CaAlGe (P-6m2)
functional: PBEsol
density ρ: 3.48 g/cm³
total density of states (TDOS) at EF: 0.35 per eV per atom

Na2BaP2 (I4/mmm)
functional: r²SCAN, without spin-orbit coupling
electron effective mass m*: 0.45 m_0

LaGaN2 (I-42d)
functional: HSE06
ΔHf: -0.82 eV per atom

Li5(O2)F3 (P-1)
functional: r²SCAN
net magnetic moment μ: 0.00 μB/atom

Ca5MgTi6O18 (Pmc21)
functional: r²SCAN
maximum zone-center phonon frequency without the nonanalytic correction: 818 cm^-1

SrIn2P2 (R-3m)
functional: HSE06
calculated bandgap: 0.83 eV

scheelite-type RbReO4
functional: r²SCAN
density ρ: 4.94 g/cm³
energy above the convex hull of competing phases: -184 meV per atom
cohesive energy Ec: 5.33 eV per atom
experiment: density = 4.99 g/cm³ (H0_4)

Al2WO6 (P-31m)
functional: r²SCAN
ΔHf: -2.83 eV per atom

NaGaSe2 (I4/mcm)
functional: HSE06+D3
calculated min. direct gap: 2.76 eV
density ρ: 4.87 g/cm³

SbSeBr (Pnma)
functional: r²SCAN+D4
density ρ: 5.29 g/cm³
energy above the convex hull of competing phases: -34 meV per atom
experiment: density = 5.57 g/cm³ (298 K, X-ray)

Cs2NbOF5 (I4mm)
functional: r²SCAN
ΔHf: -3.25 eV per atom

Ta4WTe2 (I4/mmm)
functional: r²SCAN+rVV10
atomic volume: 20.6 Å3/atom